First-principles data

Task: estimate the DFT-r2SCAN result for La2Pt2Ge [Immm].
Answer: number of 5d electrons per lanthanum atom in filled states 2.1, occupied La 5d band center relative to the Fermi level -2.91 eV, number of 4f electrons per lanthanum atom in filled states 0.2, occupied La 4f band center relative to the Fermi level -2.30 eV, number of 5d electrons per platinum atom in filled states 8.9 and occupied Pt 5d band center relative to the Fermi level -3.72 eV

Task: estimate the DFT-r2SCAN result for rhombohedral Hg3CdCl8 [R-3m, #166].
Answer: r2SCAN band gap without spin-orbit coupling 2.61 eV

Task: estimate the r²SCAN+rVV10 result for rhombohedral Mn2Te2Se [R-3m, #166].
Answer: normalized volume derivative of the magnetic moment, (V/M)(dM/dV) 0.17 and incompressibility K 31.2 GPa

Q: What does DFT-r2SCAN give for tetragonal ScSnO2F [P4mm, #99]?
A: The K0 is 55 GPa.

Q: What does DFT-r2SCAN give for trigonal Ba3YRu2O9 [P-3m1, #164]?
A: The average Bader volume of Ba is 21.8 Å³, the average Bader volume of Y is 11.6 Å³, the average Bader volume of Ru is 10.1 Å³ and the average Bader volume of O is 12.5 Å³.

Task: estimate the DFT-r2SCAN result for monoclinic Ag2CdSiSe2S2 [C2, #5].
Answer: energy separation ΔE to the next valence band 0.40 eV

Task: estimate the r²SCAN with spin–orbit coupling result for ilmenite-type CuVO3 [R-3, #148].
Answer: valence-band spin splitting Δv 0.00 meV, valence-band spin-splitting coefficient α 0.00 eV Å, SOC-induced conduction-band spin splitting 0.00 meV and spin-splitting strength α in the conduction band 0.00 eV Å

Q: What does r²SCAN+rVV10 give for monoclinic Rb3K2TlBr6 [C2/m, #12]?
A: The modulus of rigidity (G) is 7.8 GPa, the elastic modulus is 20.4 GPa, the Poisson coefficient is 0.30, the density is 3.74 g/cm3, the incompressibility K is 17.3 GPa and the universal anisotropic index is 4.2.

Task: estimate the DFT-r2SCAN result for Pt2Au [P-3m1].
Answer: cell volume per atom 16 A^3/atom

Q: What does r²SCAN+U give for tetragonal La8CuMn7O24 [P4/mmm, #123]?
A: The average Bader volume of La is 17.8 Å³, the average Bader volume of Cu is 7.8 Å³, the average Bader volume of Mn is 6.8 Å³ and the average Bader volume of O is 11.5 Å³.

Q: What does DFT-r2SCAN give for monoclinic CaRhIrP2 [C2/m, #12]?
A: The average Bader volume of Ca is 13.6 Å³, the average Bader volume of Rh is 19.0 Å³, the average Bader volume of Ir is 19.2 Å³ and the average Bader volume of P is 18.4 Å³.

Q: What does r²SCAN+rVV10 shifted to the HSE06 gap give for Ba4BiPBr2 [P2/m]?
A: The refractive index along the b axis at 589 nm is 2.61, the n (λ = 589 nm, E at 5° to a) is 2.81 and the refractive index n for 589 nm light polarised almost normal to the a–b plane is 2.92.

Task: estimate the DFT-r2SCAN result for triclinic BaAg(SO4)2 [P-1, #2].
Answer: B/G ratio 2.19, P-wave velocity VP 4.32 km/s, speed of sound (transverse waves) 2.30 km/s, average acoustic velocity 2.57 km/s, Debye temp. 320 K and minimum lattice contribution to the thermal conductivity 0.87 W m-1 K-1

Q: What does r²SCAN+U give for triclinic RbTl2UI8 [P-1, #2]?
A: The number of 5f electrons per uranium atom in filled states is 2.8, the VBM-referenced center of mass of the occupied U 5f partial DOS is -1.62 eV, the number of 5p electrons per iodine atom in filled states is 5.2 and the VBM-referenced center of mass of the occupied I 5p partial DOS is -1.68 eV.

Task: estimate the DFT-HSE06 result for K3Ag3P2 [R-3m].
Answer: calculated direct band gap 1.73 eV and calculated SOC-corrected band gap 1.70 eV

Q: What does r²SCAN+rVV10 give for K6AuCl5 [C2/m]?
A: The convex hull distance ΔE_hull is 30 meV per atom, the cohesive energy Ec is 3.25 eV atom⁻¹, the density is 2.70 g/cm3 and the E_form (SOC) is -1.910 eV atom⁻¹.